Computed values

[r²SCAN] In3LaNi3Y2 (space group Amm2, no. 38): hyperbolic bandwidth = 0.00 eV, mean ε2 over 800–2500 nm (interband only, no Drude term) = 30
[r²SCAN] B4Ni4Sc (space group P4_2/nmc, no. 137): hyperbolic bandwidth = 0.00 eV, mean ε2 over 800–2500 nm (interband only, no Drude term) = 36
[r²SCAN] CGeTa2 (space group P6_3/mmc, no. 194): hyperbolic bandwidth = 0.00 eV, mean ε2 over 800–2500 nm (interband only, no Drude term) = 34
[r²SCAN] CoIrY (space group Imma, no. 74): hyperbolic bandwidth = 0.00 eV, mean ε2 over 800–2500 nm (interband only, no Drude term) = 42
[r²SCAN] CuMnRhZn (space group I-4m2, no. 119): hyperbolic bandwidth = 0.00 eV, mean ε2 over 800–2500 nm (interband only, no Drude term) = 41
[r²SCAN] Sc4Ir3Al (space group P4/mmm): hyperbolic bandwidth = 0.00 eV, mean ε2 over 800–2500 nm (interband only, no Drude term) = 42
[r2SCAN+U] NbO6SnTi (space group P-31c, no. 163): hyperbolic bandwidth = 0.00 eV, mean ε2 over 800–2500 nm (interband only, no Drude term) = 6.5
[r²SCAN] Ca2IrPt3Si4 (space group P-4m2, no. 115): hyperbolic bandwidth = 0.23 eV, mean ε2 over 800–2500 nm (interband only, no Drude term) = 40
[r²SCAN] Mg2Zn3Zr (space group P4/mmm, no. 123): hyperbolic bandwidth = 0.00 eV, mean ε2 over 800–2500 nm (interband only, no Drude term) = 51
[r²SCAN] HfZr2TiN (space group P4/mmm): hyperbolic bandwidth = 0.00 eV, mean ε2 over 800–2500 nm (interband only, no Drude term) = 40
[r²SCAN] CuPdSn2 (space group P-3m1, no. 164): hyperbolic bandwidth = 0.00 eV, mean ε2 over 800–2500 nm (interband only, no Drude term) = 34
[r²SCAN] Ag2Al3Ga2 (space group P-1, no. 2): hyperbolic bandwidth = 0.00 eV, mean ε2 over 800–2500 nm (interband only, no Drude term) = 62
[r²SCAN] In2MgNi3 (space group P6/mmm, no. 191): hyperbolic bandwidth = 0.00 eV, mean ε2 over 800–2500 nm (interband only, no Drude term) = 35
[r²SCAN] CaCd2Pt (space group Pnma, no. 62): hyperbolic bandwidth = 0.00 eV, mean ε2 over 800–2500 nm (interband only, no Drude term) = 38
[r²SCAN] In3Ni8Y (space group R3m, no. 160): hyperbolic bandwidth = 0.00 eV, mean ε2 over 800–2500 nm (interband only, no Drude term) = 55
[r²SCAN] BiLa6Mg5 (space group Cmmm, no. 65): hyperbolic bandwidth = 0.00 eV, mean ε2 over 800–2500 nm (interband only, no Drude term) = 36
[r²SCAN] CoFe2Sn3 (space group Cmmm, no. 65): hyperbolic bandwidth = 0.00 eV, mean ε2 over 800–2500 nm (interband only, no Drude term) = 35
[r²SCAN] Cu3Ga4GeLa2 (space group P-4m2, no. 115): hyperbolic bandwidth = 0.00 eV, mean ε2 over 800–2500 nm (interband only, no Drude term) = 33
[r²SCAN] AuGeMg2 (space group Pmmn, no. 59): hyperbolic bandwidth = 0.00 eV, mean ε2 over 800–2500 nm (interband only, no Drude term) = 64
[r²SCAN] Sr2Pt8As (space group Amm2): hyperbolic bandwidth = 0.00 eV, mean ε2 over 800–2500 nm (interband only, no Drude term) = 45
[r²SCAN] Sr2Pd3Ge (space group R-3m): hyperbolic bandwidth = 0.00 eV, mean ε2 over 800–2500 nm (interband only, no Drude term) = 34
[r²SCAN] Au2IrSn4 (space group C2/m, no. 12): hyperbolic bandwidth = 0.00 eV, mean ε2 over 800–2500 nm (interband only, no Drude term) = 42
[r²SCAN] Pt15SbZn4 (space group P4/mmm, no. 123): hyperbolic bandwidth = 0.00 eV, mean ε2 over 800–2500 nm (interband only, no Drude term) = 46
[r²SCAN] Rh2Sr2Zn3 (space group C2/m, no. 12): hyperbolic bandwidth = 0.00 eV, mean ε2 over 800–2500 nm (interband only, no Drude term) = 37
[r²SCAN] AuS2Sc4 (space group Cmcm, no. 63): hyperbolic bandwidth = 0.00 eV, mean ε2 over 800–2500 nm (interband only, no Drude term) = 28
[r²SCAN] MgTi2Zr (space group P4mm, no. 99): hyperbolic bandwidth = 0.00 eV, mean ε2 over 800–2500 nm (interband only, no Drude term) = 46
[r²SCAN] ScMoRh6 (space group P4/mmm): hyperbolic bandwidth = 0.00 eV, mean ε2 over 800–2500 nm (interband only, no Drude term) = 59
[r²SCAN] GaInPd2 (space group P2_1, no. 4): hyperbolic bandwidth = 0.00 eV, mean ε2 over 800–2500 nm (interband only, no Drude term) = 30
[r²SCAN] Ba2Mg6ZnIn (space group R-3m): hyperbolic bandwidth = 0.00 eV, mean ε2 over 800–2500 nm (interband only, no Drude term) = 41
[r²SCAN] FeGa3Sr2 (space group P6_3/mmc, no. 194): hyperbolic bandwidth = 0.00 eV, mean ε2 over 800–2500 nm (interband only, no Drude term) = 45
[r²SCAN] Ga3Ho (space group R-3m, no. 166): hyperbolic bandwidth = 0.00 eV, mean ε2 over 800–2500 nm (interband only, no Drude term) = 68
[r²SCAN] Y3Ni4Al2 (space group C2/m): hyperbolic bandwidth = 0.00 eV, mean ε2 over 800–2500 nm (interband only, no Drude term) = 37